Computed values

Crystal & Symmetry & Case & experiment & Theory & Result \\
\hline
cubic diamond (C) & - & (111) face, H-terminated 4.1 Å slab & bulk C (diamond, Fd-3m): band gap = 5.4 eV (0 K) & hybrid DFT (HSE06) & calculated band gap 3.85 eV \\
C1 N2 Nb2 Zr1 & I4/mmm & neutral point defect N(C), 30-atom supercell, elemental reference states & - & DFT (PBEsol) & formation energy -1.71 eV \\
Bi2 Te3 & - & 2D sheet & - & DFT (PBE) & calculated widest gap near the Fermi level 0.949 eV; calculated gap between filled and empty levels 0.949 eV \\
(100)-oriented Cd1 S2 Se1 Zn2 surface & Imm2 & film thickness 8.0 Å & - & revPBE & electron affinity 3.50 eV \\
Cd2 S1 Se1 & P4/mmm & - & - & DFT (LDA) & formation energy -0.51 eV per atom \\
Mo1 Si6 W2 & Fmmm & neutral point defect Va(Si) (next to 1 Mo, 5 Si and 4 W), calculated in a cell of 27 atoms & - & DFT (PBEsol) & mean outward shift of the defect site's first shell of neighbours -0.012 Å; largest shift of a host atom 0.126 Å \\
(112̄0)-oriented Pb1 Se2 Sn1 surface & R3̄m & film thickness 6.4 Å & - & revTPSS & work function 4.09 eV \\
(001)-oriented α-cristobalite SiO₂ surface & P4₁2₁2 & film thickness 5.3 Å & - & DFT (PBEsol) & mean distance to the nearest neighbour 1.571 Å; distance between the film's outermost nuclei 3.689 Å; shortest distance between two atoms 1.524 Å \\